Simulation summary

With LAK + Landauer transport, we obtain for Mo at the (11-22)[1-100] symmetric tilt boundary in hexagonal close-packed Ru (substitutional (Ru replaced), solute loading 1.06 atoms per nm²) (remark: the same calculation in r2SCAN missed its lab check on pure metals' clean boundaries; may not be converged) a Δγ_GB (specific resistance change from the clean GB) of 0.034 fΩ m², a Sharvin-corrected specific resistance of 0.427 fΩ m², a mean electron reflectivity of 41.9 % and a Landauer conductance divided by cross-sectional area of 0.9799 ×10¹⁵ S/m².
Calculations on the silver impurity at a Σ13 (510)/[001] symmetric tilt grain boundary in face-centered cubic copper (substitutional (Cu replaced), solute loading 3.07 atoms per nm²) with PBEsol + Landauer transport (remark: the same calculation in r2SCAN missed its lab check on pure metals' clean boundaries; may not be converged) yield a Δγ_GB (specific resistance change from the clean GB) of 0.023 fΩ m², a Sharvin-corrected specific resistance of 0.135 fΩ m², a mean electron reflectivity of 13.3 % and a Landauer conductance divided by cross-sectional area of 0.9826 ×10¹⁵ S/m².
With r2SCAN + Landauer transport, we obtain for Ta at the symmetric Σ3 (111)[1-10] tilt GB in body-centered cubic Mo (substitutional (Mo replaced), solute loading 2.91 atoms per nm²) (remark: this method missed its lab check on pure metals' clean boundaries; the solute hardly binds there; the solute's site lies off the boundary plane; may not be converged) a Δγ_GB (specific resistance change from the clean GB) of 0.019 fΩ m², a Sharvin-corrected specific resistance of 0.805 fΩ m², a mean electron reflectivity of 49.4 % and a Landauer conductance divided by cross-sectional area of 0.6128 ×10¹⁵ S/m².
Calculations on S solute at the fcc Rh Σ5 (001) twist boundary (substitutional (Rh replaced), solute loading 2.77 atoms per nm²) with r2SCAN + Landauer transport (remark: this method missed its lab check on pure metals' clean boundaries; the solute changed the boundary's structure; may not be converged) yield a Δγ_GB (specific resistance change from the clean GB) of 0.159 fΩ m², a Sharvin-corrected specific resistance of 0.557 fΩ m², a mean electron reflectivity of 57.0 % and a Landauer conductance divided by cross-sectional area of 1.023 ×10¹⁵ S/m².